DFT results

r2SCAN+rVV10 gives an inhibitor layer of hexafluoroacetylacetone (enol) (bound by Hhfac + OH* → C5HO2F6* + H2O) on amorphous HfO$_{2}$ surface with an OH density of 6.7 nm⁻² (supercell area of 1.19 nm²) (remark: this method missed its lab check on layers' densities and losses; one patch of a glass that a learned potential made) a saturation coverage (until sites run out or further molecules gain over 0.8 eV less than the first) of 2.5 molecules per nm².